Simulation summary

1. gas-phase dissociative electron attachment e⁻ + Zr(OMe)3(SMe) → Zr(OMe)2(SMe) + OCH3⁻: B2GP-PLYP-D3(BJ)//ωB97X-D3(BJ) (remark: not checked against measurements) thermochemical threshold E<sub>th</sub>(0 K) 3.51 eV
2. gas-phase dissociative ionization e⁻ + Me2C=CH2 → CH3CCH2 + CH3⁺ + 2 e⁻, parent molecule: isobutene: CCSD(T)//ωB97X-D3(BJ) thermochemical threshold E<sub>th</sub>(0 K) 14.01 eV
3. the gas-phase dissociative electron attachment e⁻ + PtCl(CO)2 → Pt(CO)2⁻ + Cl: ωB97M-V//ωB97X-D3(BJ) (remark: not checked against measurements) thermochemical threshold E<sub>th</sub>(0 K) 1.31 eV
4. gas-phase ion-pair dissociation e⁻ + SrBr<sub>2</sub> → SrBr⁺ + Br⁻ + e⁻: ωB97M-V//ωB97X-D3(BJ) (remark: not checked against measurements) thermochemical threshold E<sub>th</sub>(0 K) 6.61 eV
5. the gas-phase dissociative ionization e⁻ + InF(OH)2 → InF(OH)⁺ + OH + 2 e⁻: ωB97M-V//ωB97X-D3(BJ) (remark: not checked against measurements) thermochemical threshold E<sub>th</sub>(0 K) 11.79 eV
6. gas-phase ion-pair formation e⁻ + ZnEt2(py) → ZnEt(py)⁺ + C2H5⁻ + e⁻, py: pyridine: B2GP-PLYP-D3(BJ)//ωB97X-D3(BJ) (remark: not checked against measurements) thermochemical threshold E<sub>th</sub>(0 K) 7.63 eV
7. the gas-phase dissociative ionization e⁻ + MoOCl(NMe2) → MoO(NMe2) + Cl⁺ + 2 e⁻: PBE0-D3(BJ)//ωB97X-D3(BJ) (remark: not checked against measurements; a ground state's spin is unsure) thermochemical threshold E<sub>th</sub>(0 K) 17.39 eV
8. dissociative electron attachment to gas-phase SnBr<sub>3</sub>I yielding I⁻ and SnBr<sub>3</sub>: CCSD(T)//ωB97X-D3(BJ) (remark: not checked against measurements) thermochemical threshold E<sub>th</sub>(0 K) -0.59 eV
9. the gas-phase dissociative ionization e⁻ + Mo(NtBu)(NMe2) → Mo(NtBu) + NMe2⁺ + 2 e⁻: PBE0-D3(BJ)//ωB97X-D3(BJ) (remark: not checked against measurements; a ground state's spin is unsure; the ion is taken intact, though it has a lower isomer) thermochemical threshold E<sub>th</sub>(0 K) 12.39 eV
10. gas-phase ion-pair formation e⁻ + ZrCpH2 → ZrCpH⁺ + H⁻ + e⁻: r2SCAN-D4//ωB97X-D3(BJ) (remark: not checked against measurements) thermochemical threshold E<sub>th</sub>(0 K) 8.20 eV
11. gas-phase dissociative ionization e⁻ + MgCp → Mg⁺ + Cp + 2 e⁻: PBE0-D3(BJ)//ωB97X-D3(BJ) (remark: not checked against measurements) thermochemical threshold E<sub>th</sub>(0 K) 9.57 eV
12. F-atom loss on electron ionization of gaseous FCN (products: CN⁺ + F + 2 e⁻), parent molecule: cyanogen fluoride: ωB97M-V//ωB97X-D3(BJ) thermochemical threshold E<sub>th</sub>(0 K) 19.35 eV
13. F-atom loss on electron ionization of gaseous SiF(NH<sub>3</sub>) (products: Si(NH<sub>3</sub>)⁺ + F + 2 e⁻): r2SCAN-D4//ωB97X-D3(BJ) (remark: not checked against measurements) thermochemical threshold E<sub>th</sub>(0 K) 12.44 eV
14. the gas-phase dissociative electron attachment e⁻ + Si(allyl)Cl3 → Si(allyl)Cl2 + Cl⁻: ωB97M-V//ωB97X-D3(BJ) (remark: not checked against measurements) thermochemical threshold E<sub>th</sub>(0 K) 1.27 eV
15. the gas-phase ion-pair formation e⁻ + In(iPr)3 → In(iPr)2⁺ + iPr⁻ + e⁻: PBE0-D3(BJ)//ωB97X-D3(BJ) (remark: not checked against measurements) thermochemical threshold E<sub>th</sub>(0 K) 7.98 eV
16. gas-phase dissociative ionization e⁻ + B(CH2Ph)Cl2 → BCl2⁺ + CH2Ph + 2 e⁻: r2SCAN-D4//ωB97X-D3(BJ) (remark: not checked against measurements) thermochemical threshold E<sub>th</sub>(0 K) 11.03 eV
17. the gas-phase dissociative ionization e⁻ + Co(C2H4)2 → Co(C2H4)⁺ + C2H4 + 2 e⁻: CCSD(T)//ωB97X-D3(BJ) (remark: not checked against measurements; a large triples correction) thermochemical threshold E<sub>th</sub>(0 K) 8.16 eV
18. gas-phase ion-pair dissociation e⁻ + TaO<sub>2</sub>F → TaOF⁺ + O⁻ + e⁻: B2GP-PLYP-D3(BJ)//ωB97X-D3(BJ) (remark: not checked against measurements) thermochemical threshold E<sub>th</sub>(0 K) 13.60 eV
19. gas-phase dissociative ionization e⁻ + Si(NMe2)2(OEt) → Si(NMe2)2 + OEt⁺ (rearranged) + 2 e⁻: PBE0-D3(BJ)//ωB97X-D3(BJ) (remark: not checked against measurements) thermochemical threshold E<sub>th</sub>(0 K) 9.25 eV
20. gas-phase ion-pair dissociation e⁻ + PdBr<sub>2</sub> → PdBr⁺ + Br⁻ + e⁻: B2GP-PLYP-D3(BJ)//ωB97X-D3(BJ) (remark: not checked against measurements) thermochemical threshold E<sub>th</sub>(0 K) 8.05 eV
21. gas-phase dissociative electron attachment e⁻ + SiMe2Cl2 → SiMe2Cl + Cl⁻: r2SCAN-D4//ωB97X-D3(BJ) (remark: not checked against measurements) thermochemical threshold E<sub>th</sub>(0 K) 1.25 eV
22. dissociative electron attachment to gas-phase MoOCl<sub>2</sub> yielding Cl⁻ and MoOCl: r2SCAN-D4//ωB97X-D3(BJ) (remark: not checked against measurements) thermochemical threshold E<sub>th</sub>(0 K) 0.88 eV
23. the gas-phase dissociative electron attachment e⁻ + CFI3 → CFI2 + I⁻: B2GP-PLYP-D3(BJ)//ωB97X-D3(BJ) (remark: not checked against measurements) thermochemical threshold E<sub>th</sub>(0 K) -1.08 eV
24. the gas-phase dissociative electron attachment e⁻ + GeFI → GeF + I⁻: CCSD(T)//ωB97X-D3(BJ) (remark: not checked against measurements) thermochemical threshold E<sub>th</sub>(0 K) -0.13 eV